Calculated properties

At the B3LYP-D4/C-PCM with no outer waters level, the dication [Fe(C₆H₅O₂)(H₂O)₄]²⁺ in water (octahedral, sextet, ligand bound by 1 phenolic O and 1 phenolic OH, protonated at coordinated phenolic O; ligand, in any protonation state: catecholate) (remark: a ligand is largely a radical, so the oxidation state is only formal) shows a bond length from Fe to the ligand's phenolic O of 1.985 Å, a bond length from Fe to the ligand's phenolic OH of 2.231 Å, a shortest bond length from Fe to water of 2.084 Å and a longest bond length from Fe to water of 2.118 Å.